DFT results

* PbCl2 (lead dichloride) (P63mc, #186): rVV10 mass per unit volume 5.328 g/cm³, average nearest-neighbour interatomic distance 2.968 Å, cell length a 4.792 Å, lattice parameter c 8.717 Å, average Cl-site bond length (3 nearest neighbors) 2.998 Å [experiment: PbCl2 (cotunnite, Pnma): density 5.98 g/cm³]